Crystal; System; Functional; Remark; Result
gas-phase dissociation CF3CH2⁺ (rearranged) → CF3 + CH2⁺; parent molecule: 2,2,2-trifluoroethyl radical; ωB97M-V//ωB97X-D3(BJ); not checked against measurements; dissociation energy at 0 K 6.05 eV
gas-phase dissociative ionization e⁻ + Zr(NEt2)2 → Zr(NEt2) + NEt2⁺ (rearranged) + 2 e⁻; -; B2GP-PLYP-D3(BJ)//ωB97X-D3(BJ); "not checked against measurements; a ground state's spin is unsure"; thermochemical threshold energy at 0 K 8.98 eV